First-principles data

formula	system	theory	remark	shortest bond from adsorbate Ru to surface Ru [Å]	shortest bond from adsorbate C to surface Ru [Å]	shortest bond from adsorbate O to surface Ru [Å]	longest C-C bond length within the adsorbate [Å]	longest Ru-O bond length within the adsorbate [Å]	longest C-O bond length within the adsorbate [Å]
Ru(acac)2(CO)2 adsorbed on Ru(10-15)	acac: acetylacetonate	rev-vdW-DF2	some starts fell apart, so it may be short-lived	3.06	2.03	2.08	1.51	2.30	1.37